Mo3Ti3Si4 (No. 38); AM05 (remark: doubtful: it includes the strain energy of another functional's geometry); formation energy -0.7 eV/atom
Sr2Zn2O2SeTe (P3m1); PET-OMat-S (machine-learned potential); bulk modulus 50 GPa
CoReGe (No. 194); r2SCAN meta-GGA; lowest optical phonon at the zone centre (negative if imaginary) -47.20 cm⁻¹
AlIn5P4Sb2 (No. 156), -1.5% uniaxial strain along [1-100]; DFT (PBEsol); energy relative to the unstrained cell 1.398 meV/atom; uniaxial stress, positive in tension -1.067 GPa